Calculated properties

[r2SCAN meta-GGA] GaN2Ti3 [P63/mmc]: relative spread of the superconducting gap over the Fermi surface (r2SCAN, with any SOC correction) = 42 %, intrinsic London penetration depth from r²SCAN, with any correction for spin-orbit coupling = 90 nm, intrinsic coherence length ξ0 (r²SCAN, SOC-corrected where applicable) = 41 nm, r2SCAN λ⟨ω²⟩ with spin-orbit correction where applied = 1200 meV², ω_log = 35.6 meV